First-principles data

crystal, symmetry, theory, remark, E_form [eV per atom]
KSbTe2, R3m, PET-MAD-S 1.6 (machine-learned potential), -, -0.6
Ta2WN3, Amm2, SevenNet-0 (machine-learned potential), -, -0.7
Y3AuZn2, P4/mmm, PBEsol, -, -0.5
Bi2SnZnK2, P3m1, PBEsol, -, -0.2
Co3TlAl2, P4/mmm, HSE06, -, 0.0
Zn3Se2S, Cmc21, PBEsol, -, -0.7
TaGeSb, P4/nmm, HSE06, -, -0.3
KLaIn2I5Cl, P1, PBEsol, -, -1.3
ZnCd3S3Se, Pm, HSE06, -, -0.8
Ti5ZrO6, P-62m, RPA@r²SCAN, -, -2.7
I-Cu2WS4, I-42m, rVV10, -, -0.5
TlRb2Gd3S6, C2/m, PET-OMat-S (machine-learned potential), -, -1.7
Cd4S3Se, I4/mmm, MS-PBEl, -, -0.4
Bi2EuLi3S6, C2/m, r2SCAN, -, -1.2
LuSc3O6, P3m1, LAK, doubtful: it includes the strain energy of another functional's geometry, -3.8
Mn4Ca2N2AsP, Amm2, PET-OMat-S (machine-learned potential), not the ground state, -0.8